DFT results

r²SCAN+rVV10 gives Bi2Te (P-3m1, #164) a photon-energy span of the hyperbolic band of 0.00 eV, a chroma C* of 4, a CIELAB L* of 88, a CIELAB a* of -3, a yellowness (b*) of -3 and an α_sol (flat surface) of 34 %.
HSE06 predicts that AlLu3O6 (R-3, #148) has a computed bandgap energy of 6.13 eV.
r²SCAN+U predicts that CaF5Ti (C2/c, #15) has a modulus of elasticity in shear of 31 GPa and an elastic modulus (E) of 82 GPa.
r2SCAN predicts that Li2Se3Si (Cmc21, #36) has a volumetric mass density of 3.35 g/cm³, a decomposition energy (negative if stable) of 9 meV per atom and a cohesive energy of 3.57 eV atom⁻¹.
r2SCAN gives LiAsTeO6 (P-31c) a computed bandgap energy of 3.52 eV.
r2SCAN gives Ge3P4 (P-43m, #215) a computed bandgap energy of 0.41 eV.
r2SCAN predicts that Li3Nb3O12Te (P1, #1) has an ε∞ of 4.89, a minimum optical phonon frequency at q = 0 of 94 cm⁻¹, a highest Γ-point phonon frequency including LO–TO splitting of 917 cm⁻¹, a lowest polar phonon frequency of 94 cm⁻¹ and a static birefringence of 0.42.
PBEsol, with HSE06's band energies gives KPZn (P63/mmc, #194) an acoustic phonon contribution to electron resistivity (to the nearest 5%) of 0.00 %, an electron transport lifetime τtr of 51 fs, an electron mobility along the highest-mobility axis (full matrix elements) of 480 cm²/(V s), a thermopower magnitude at an electron density of 10¹⁸ cm⁻³ from the same model of 270 uV/K, an n-type density-of-states effective mass from HSE06 bands of 0.20 m_0 and a μn in the basal plane of a hexagonal, trigonal or tetragonal structure of 480 cm²/(V s).
r²SCAN+rVV10 gives CdLu2Se4 (Fd-3m, #227) a formation energy per atom of -1.71 eV atom⁻¹.
r²SCAN with the gap of HSE06, with independent particles predicts that AlO6Y3 (Cmc21, #36) has a largest principal refractive index in the long-wavelength limit of 1.88 and an E0 (Wemple-DiDomenico model) of 11.0 eV.
PBEsol, from the optical spectrum gives MgHf4N5 (I4/m) (wavelength: 633, thickness: 10) a Drude plasma frequency of 6.22 eV.
r2SCAN gives BaRh2Si2 (P21/c, #14) a mean atomic volume of 20.4 Å³/atom.